crystal & symmetry & case & theory & remark & E_form [eV atom⁻¹] \\
\hline
Y3C & Immm & - & r2SCAN+SOC & doubtful: it includes the strain energy of another functional's geometry & -0.29 \\
RbCrSe2 & P-3m1 & - & DFT (PBEsol) & - & -0.76 \\
RhSbS3 & P21/m & 2D sheet, thickness 1 layer & r2SCAN+D3(BJ)+SOC & - & -0.43 \\
Y3IrCuNiAl3 & P-6 & - & OFR2 & - & -0.66 \\
ZrCuGaSe3 & Cmcm & - & DFT (r2SCAN) & - & -0.89 \\
Ag4Cu & C2/c & - & DFT (r2SCAN) & - & 0.07 \\
LiBaP & P63/mmc & - & vdW-DF3-opt2 & doubtful: it includes the strain energy of another functional's geometry & -0.99 \\
CoCu2Al & C2/m & - & hybrid DFT (HSE06) & doubtful: it includes the strain energy of another functional's geometry & -0.15 \\
SrPb2O2BrCl & P-1 & - & DFT (LDA) & - & -2.03 \\
Hf2NbAl & Cmcm & - & DFT (PBEsol) & - & -0.22 \\
In5NP4 & R3m & - & r2SCAN+D3(BJ)-ATM & - & -0.20 \\
Ca6SO2Cl6 & P-31m & - & rev-vdW-DF2 & doubtful: it includes the strain energy of another functional's geometry & -2.61 \\